Computed values

PBEsol ΔSCF on r2SCAN geometries predicts that an O interstitial adjacent to an Al dopant on a Zn site (O_i–Al_Zn) in monoclinic InGaZnO4 (indium gallium zinc oxide) [P2/m] (Ga and Zn ordered in rows, charge +1, on the O site with 2 Ga at 1.89 to 1.90 Å and 2 Zn at 1.99 to 2.34 Å, atom: O with 1 O at 1.46 Å, 1 Ga at 1.87 Å and 1 Al at 1.91 Å, part of the defect) (remark: such values missed their lab check) has a ΔEB(O 1s) relative to the perfect-crystal O site average of 2.69 eV.